{"compound": "Mg₂SnSiN₄", "space_group": "I4̄2m", "method": "DFT-HSE06", "lattice parameter a [Å]": 4.498, "lattice constant c [Å]": 9.479, "mass density [g/cc]": 4.353, "mean nearest-neighbour distance [Å]": 1.877, "shortest center-to-vertex distance in the Sn coordination polyhedron [Å]": 2.077, "longest Sn bond length in the first coordination shell [Å]": 2.077}
{"compound": "RhNiCu₃Al₅", "space_group": "P4mm", "method": "MACE-MPA-0 (machine-learned potential)", "second-order elastic constant C44 [GPa]": 88.87, "Poisson's ratio (Hill)": 0.339, "longitudinal wave velocity of the polycrystalline aggregate [km/s]": 5.861, "isotropic aggregate V_S [km/s]": 2.896, "Debye characteristic temperature from elastic data [K]": 412.3}
{"compound": "Ba₂CuSi₂O₇", "space_group": "P4̄2₁m", "system": "external pressure of 6 GPa", "method": "DFT-HSE06", "total magnetic moment per atom [μB/atom]": 0.1}
{"compound": "NaBrF₆", "space_group": "R3̄m", "method": "DFT-HSE06", "remark": "doubtful: two programs disagree under PBEsol", "mean distance between the sodium site and the 12 closest atoms [Å]": 3.047}
{"compound": "CaMgTeSO₈", "space_group": "P3m1", "method": "DFT-PBEsol", "remark": "doubtful", "harmonic mean of the directional hole effective masses [m_e]": 3.507}
{"compound": "Fe₃Se₄ (triiron tetraselenide)", "space_group": "Fd3̄m", "method": "SevenNet-0 (machine-learned potential)", "remark": "not the ground state; without LO-TO splitting", "ω_max(Γ) [cm-1]": 250}
{"compound": "CdBH₅", "space_group": "C2/c", "method": "DFT-r2SCAN", "harmonic mean of the directional hole effective masses [m_e]": 0.947}
{"compound": "B₇As₃Sb₄", "space_group": "R3", "system": "-2.4% isotropic strain within the (0001) plane", "method": "GLLB-SC", "harmonic mean of the directional hole effective masses [m_e]": 0.239}